Simulation summary

HSE06 run on VSnS₃Se in P3m1, no. 156 finished: magnetic moment = 0.17 μB per atom
r2SCAN run on Zr3VO8 in Pm-3m, at 2 GPa finished: magnetic moment = 0.08 μB per atom